Compound & Symmetry & Case & Method & Remark & Result \\
\hline
cubic Ni$_2$ZrAl & Fm$\bar{3}$m, No. 225 & r²SCAN geometry & PBEsol + Boltzmann transport with a constant mean free path & the same calculation in r2SCAN missed its lab check; the lattice has imaginary phonons at 295 K in one or more functionals & Hall carrier density at 295 K from the absolute value of the average Hall coefficient 83.0 ×10²² cm⁻³; μ$_{Hall}$/ℓ (T = 295 K, MFP ℓ in nm) 0.0799 cm²/Vs \\
one Na atom on unsupported 1H-MoS$_2$ monolayer at 2% biaxial tensile strain with a closest pair of S vacancies split between the two faces & - & at the top of the penetration barrier & r2SCAN+rVV10 & - & atom-to-midplane distance of the sheet 0.00 angstrom; atoms-in-molecules (AIM) charge on Na 0.74 e; local magnetic moment on the Na atom from Hirshfeld partitioning 0.01 μB; net magnetic moment (spin) 1 μB; shortest Na-Mo distance 2.56 angstrom; ΔE$_{def}$(sheet) 3.59 eV \\
amorphous 1:1:4 indium-gallium-zinc oxide & - & O atom (bonded to 2 In, 1 Ga and 1 Zn; 2.82 Å from the defect) at interstitial H (charge +1; as a hydroxyl; nearest metals Ga at 2.4 Å, Zn at 2.6 Å, In at 2.6 Å, Ga at 3.1 Å and Ga at 3.5 Å) & r2SCAN meta-GGA & not checked against measurements; a learned potential made the glass; without the cell's charged background, about 0.2 eV higher per unit of positive charge; with the core hole its sign may differ & O 1s BE shift (initial state only) vs. mean O BE of the defect-free film 0.20 eV; change in the atom's initial-state O 1s binding energy on introducing the defect 0.39 eV \\
8-cation-layer unsupported (112) slab of anatase TiO$_2$ (space group I41/amd) & - & nothing adsorbed on either face & one-shot HSE06 on r2SCAN+rVV10 orbitals and geometries & not checked against measurements & surface energy per unit area (mean of both faces) 0.86 J m⁻² \\
orthorhombic MgNiGe & Pnma, No. 62 & - & DFT (PBEsol) & not checked against measurements & areal ballistic conductance for transport normal to the (001) plane 0.492 ×10¹⁵ S/m²; areal ballistic conductance for transport normal to the (100) plane 0.417 ×10¹⁵ S/m²; areal ballistic conductance for transport normal to the (010) plane 0.649 ×10¹⁵ S/m²; areal ballistic conductance for transport normal to the (110) plane 0.596 ×10¹⁵ S/m²; areal ballistic conductance for transport normal to the (101) plane 0.477 ×10¹⁵ S/m²; areal ballistic conductance for transport normal to the (011) plane 0.630 ×10¹⁵ S/m² \\
O-site F in amorphous Ga-Zn mixed oxide ([Ga]:[Zn] = 5:1) & - & at the oxygen site whose three bonds to gallium measured 1.81, 1.87 and 1.96 Å before defect formation & HISS & a learned potential made the glass; not checked against measurements; one site in one model; includes a lasting rearrangement of the glass & E$_{CBM}$ - E(+/−) 0.21 eV \\
am-Ga$_2$O$_3$ & - & Ga atom (bonded to 5 O; 3.48 Å from the defect) at an O vacancy holding one H (charge +1; as H on metal; the missing O was bonded to 3 Ga; nearest metals Ga at 1.7 Å, Ga at 1.9 Å, Ga at 2.5 Å, Ga at 3.1 Å and Ga at 3.5 Å) & r2SCAN meta-GGA & not checked against measurements; a learned potential made the glass; without the cell's charged background, about 0.2 eV higher per unit of positive charge; with the core hole its sign may differ & Ga 1s BE shift (initial state only) vs. mean Ga BE of the defect-free film -0.20 eV; change in the atom's initial-state Ga 1s binding energy on introducing the defect -0.03 eV \\
an isolated pair of neutral S and Se atoms & - & lowest electronic state found, spin-unrestricted & scalar-relativistic ωB97M-V & unlike r2SCAN's & N↑ − N↓ at 0.35 Å separation 2 \\
added hydrogen atom in amorphous Ti$_{42}$Si$_8$N$_{50}$ & - & in one cell, at the most stable site, with nearby atoms Si 1.50, Ti 2.19, N 2.40 Å away, without zero-point energy & PBEsol on rescaled r2SCAN geometries & not checked against measurements; the glass itself settled at a site, which makes this unsure; a learned potential made the glass & solution energy per atom at the most stable site relative to H$_2$ gas -0.78 eV \\
gas-phase dissociative electron attachment e⁻ + Ru(acac)(CO)2 → Ru(acac)(CO)⁻ + CO & - & acac: acetylacetonato & PBE0-D3(BJ)//ωB97X-D3(BJ) & not checked against measurements; a ground state's spin is unsure & thermochemical onset at 0 K 1.27 eV \\
exit-channel complex of the protolysis Co(CH$_2$CHCH$_2$)(CO)$_3$(g) + CH$_3$OH(g) → Co(CH$_3$O)(CO)$_3$(g) + CH$_3$CHCH$_2$(g) & - & spin multiplicity 1 & ωB97X-D3(BJ) & - & Co–C distance (bond broken in the reaction) 2.12 angstrom; Co–C Mayer BO (bond cleaved in the reaction) 1.09; H–O distance (bond broken in the reaction) 4.36 angstrom; H–O Mayer BO (bond cleaved in the reaction) 0.00; d(Co–O) for the bond formed by the reaction 1.90 angstrom; Mayer bond order of the Co–O bond formed in the reaction 0.78 \\
amorphous InGaZnO4 of low density (4.75 g/cm³) & - & In atom (bonded to 4 O; to 5 O without the defect; 3.28 Å from the defect) at an O vacancy holding one H (charge -1; as H on metal; the missing O was bonded to 1 In, 1 Ga and 1 Zn; nearest metals Zn at 1.6 Å, Ga at 2.0 Å, In at 2.5 Å, Ga at 3.2 Å and Zn at 3.7 Å) & LAK on r2SCAN geometries & such values missed their lab check, which had only other elements; a learned potential made the glass; metals trap two of the electrons, and in HSE06 such forms are almost never as stable as charge +1 & ¹¹⁵In quadrupolar coupling constant C_Q -242 MHz \\
gas-phase dissociation ZrCl(OMe)2 → ZrCl(OMe) + OCH3 & - & - & B2GP-PLYP-D3(BJ)//ωB97X-D3(BJ) & not checked against measurements; a ground state's spin is unsure & bond dissociation energy at 0 K 5.31 eV \\
a-In-Zn-O (cation ratio In:Zn = 1:2) & - & In atom (neighbours O at 2.06, 2.13, 2.18, 2.32 and 2.43 Å; nearest metal In at 3.18 Å; 6.34 Å from the defect) at an O vacancy (charge +1; the missing O was bonded to 1 In and 3 Zn; nearest metals Zn at 1.7 Å, In at 1.8 Å, Zn at 2.2 Å, Zn at 2.7 Å and In at 3.2 Å) & LAK on r2SCAN geometries & not checked against measurements; a learned potential made the glass; it may ionize in a larger cell; the isotropic part lacks core polarization; this form is never the stable one in HSE06 & ¹¹⁵In isotropic hyperfine coupling constant 52.4 MHz; principal value of A(¹¹⁵In) with the smallest magnitude 52.1 MHz; ¹¹⁵In HFCC (intermediate-magnitude principal component) 52.3 MHz; principal ¹¹⁵In hyperfine coupling constant of greatest magnitude 52.8 MHz \\
amorphous 5:1:6 indium-gallium-zinc oxide & - & O atom (bonded to 4 In; 3.31 Å from the defect) at an O vacancy holding two H (charge 0; as two H on metals; the missing O was bonded to 1 In and 3 Zn; nearest metals Zn at 1.9 Å, Zn at 1.9 Å, In at 2.1 Å, Zn at 2.2 Å and In at 3.6 Å) & HSE06 on r2SCAN geometries & such values missed their lab check; a learned potential made the glass & NQCC C_Q for ¹⁷O 2.24 MHz \\
gas-phase dissociative ionization e⁻ + GeCp(OH) → Ge(OH) + Cp⁺ + 2 e⁻ & - & - & r2SCAN-D4//ωB97X-D3(BJ) & not checked against measurements & thermochemical onset at 0 K 10.95 eV \\
isolated neutral S–Cr diatomic system & - & pair energy minus the sum of the isolated-atom energies, lowest state found & scalar-relativistic MP2 & not checked against measurements & pair potential V(r) at r = 0.5 Å 803.1 eV; pair potential V(r) at r = 0.6 Å 472.8 eV; pair potential V(r) at r = 0.7 Å 289.4 eV; pair potential V(r) at r = 0.8 Å 172.4 eV; pair potential V(r) at r = 0.9 Å 100.7 eV; pair potential V(r) at r = 1 Å 59.80 eV \\
fragmentation of adsorbed CH$_3$CCHC(CH$_3$)O into CH$_3$CCH and CH$_3$CO adspecies on Si-terminated CoSi$_2$(111) & - & - & RPBE//rev-vdW-DF2 & not checked against measurements & energy of reaction with all species adsorbed separately -0.24 eV \\
[CrF$_6$]³⁻ anion in water & - & octahedral, S = 3/2 & ωB97M-V/SMD//B3LYP-D4 with no outer waters & - & IAO charge on Cr 1.64 e; average IAO charge per F ligand -0.77 e; atomic spin population of chromium 2.83 \\
gaseous GeH(NMe2)2 & - & name: bis(dimethylamido)hydridogermanium & ωB97M-V without VV10//ωB97X-D3(BJ) & - & μ 0.70 D \\
the aqueous cleavage of the B-N bond of B(OH)2-NHSiH3 (a cluster model of SiBN) by water & - & 3 further explicit waters, in pure water, associative path & r2SCAN-D4/SMD//B3LYP-D4 & this method missed its lab check; the change with temperature is unreliable & base-10 logarithm of the per-bond Eyring rate (s⁻¹) in neat water at 80 °C 1.8; base-10 logarithm of the per-bond Eyring rate (s⁻¹) in neat water at 160 °C 2.1 \\
a-Si$_3$N$_4$ with 4.3 NH$_2$/nm² and 4.3 NH/nm² & - & reaction Mo(CO)6 → MoC6O6(NH2)* (in which the surface's Si-N bond parts, with what it took from the surface in brackets) at a full inhibitor layer of pivalic acid (bound by tBuCOOH + NH2* → C5H9O2* + NH3; 3.4 per nm²), 1.16 nm² supercell, gas pressure 10 Pa & transition-state theory on optB88-vdW//r2SCAN+rVV10 & not checked against measurements; from a constrained structure, not a true saddle; its edge-sharing tetrahedra may be unusually reactive; one patch of a glass that a learned potential made; the final products' energy is unknown; the slab has a lower form; with estimated vibrations & log10(r$_{net}$ / s⁻¹) per site at 150 °C, competing reactions neglected -58.0; log10(r$_{net}$ / s⁻¹) per site at 250 °C, competing reactions neglected -47.0; log10(r$_{net}$ / s⁻¹) per site at 350 °C, competing reactions neglected -39.5 \\
MoSi$_2$ (C11b), (114)[1$\bar{1}$0] symmetric tilt grain boundary & - & - & RPBE & not checked against measurements & grain boundary energy 1.763 J m⁻² \\
gaseous NbEtCl4 & - & name: tetrachloro(ethyl)niobium & ωB97X-D3(BJ) & - & zero-point energy correction 1.940 eV \\
(W_MoV_Te) pair in suspended monolayer 2H-MoTe$_2$ & - & - & HSE06 hybrid DFT & a lower bound, as the guest's own compounds aren't counted; not checked against measurements & E^f(q = 0) at the Mo-rich limit, W chemical potential set by bulk bcc W 2.69 eV; E^f(q = 0) at the Te-rich limit, W chemical potential set by bulk bcc W 2.19 eV \\
bare cubic TaN(100), distorted & - & reaction H2 → H* + H* (with one H going to the surface's N), 1.54 nm² surface unit cell & optB88-vdW//r2SCAN+rVV10 & r2SCAN+rVV10 missed its lab check on barriers; a structure isn't fully relaxed; its electronic state is in doubt; the ideal slab's distortion is peculiar to this cell & E$_a$ from the adsorbed state 0.66 eV; saddle-point energy relative to the isolated reactants 0.58 eV \\
gas-phase dissociative electron attachment e⁻ + GaH(NMe3) → Ga(NMe3) + H⁻ & - & - & CCSD(T)//ωB97X-D3(BJ) & not checked against measurements & thermochemical onset at 0 K 2.19 eV \\
pristine Rh(111) & - & F atom (in F3S; bonded to S; one of 3 alike) of reacted SF6 (split into F3S (on Rh) and 3 × F (on Rh)), coverage 1.01 × 10¹⁴ cm⁻² & PBEsol ΔSCF on r2SCAN+rVV10 geometries & not checked against measurements; other products may be lower & F 1s core-level shift (CLS) from F bound to S in gas-phase SF$_6$ after conversion to the vacuum scale by adding the adsorbate-free surface's work function -3.69 eV \\
Ta$_3$N$_5$ in non-crystalline form & - & reaction Ta-N + H2O → Ta-OH + H-N of one molecule with one Ta-N bond, one typical reaction site, bond length 2.09 Å, first shell of the attacked Ta: 5 N, of the leaving N: 4 Ta at 97°, 99° and 148° to the bond & r2SCAN+rVV10 & a learned potential made the glass; the attacked bond doesn't fully break & calculated zone-center band gap of the transition-state supercell 1.66 eV; calculated Γ-point electronic gap of the cell in the reaction's final state 1.64 eV \\
SiH$_2$Cl$_2$ + H$_2$O$_2$ → SiH$_2$ClOOH + HCl (gas-phase protonolysis) & - & - & transition-state theory with Eckart tunneling on ωB97M-V//ωB97X-D3(BJ) & this method missed its lab check on rates; part of the path wasn't followed, so the barrier may be higher & log10 of the ratio of reaction rate to collision rate at 100 °C in the high-pressure limit -14.4; log10 of the ratio of reaction rate to collision rate at 200 °C in the high-pressure limit -12.4; log10 of the ratio of reaction rate to collision rate at 300 °C in the high-pressure limit -11.1; log10 of the ratio of reaction rate to collision rate at 400 °C in the high-pressure limit -10.1 \\
hydroxylated monoclinic HfO$_2$ (001) surface with 7.6 bridging OH/nm², after uptake of 1.9 HCl/nm² & - & surface unit cell of 1.05 nm² & RPBE//r2SCAN+rVV10 & - & E$_{vac}$(modified) − E$_{vac}$(unmodified), each relative to the potential deep in the slab 0.49 eV \\
W on Pt(111) in pseudomorphic registry & - & - & rev-vdW-DF2 & the same calculation in r2SCAN+rVV10 missed its lab check on wetting & per-atom energy of deposited monolayer 1 relative to the unstrained bulk metal (negative if the film wets the substrate) 0.41 eV; energy per atom to add ML 2, referenced to strain-free bulk metal 0.27 eV; energy per atom to add ML 3, referenced to strain-free bulk metal 0.36 eV; change in surface energy on adding the first monolayer, relative to the bulk metal 0.97 J m⁻²; energy released per atom on forming the first monolayer from free gas-phase atoms (positive if exothermic) 8.32 eV; burial energy per atom of the first monolayer, below the substrate's top layer -1.12 eV \\